First-principles data

* nitrogen-vacancy–fluorine complex near the interface of SiO2-capped polar GaN, 5.9 Å inside GaN from interface 2, SiO2/GaN on the (000-1) N face: HSE06 hybrid DFT (remark: one site in one model; a metastable level; this method missed its lab check) ε(+2/+1) − E_VBM, GaN 2.94 eV, ε(+1/0) − E_VBM, GaN 2.45 eV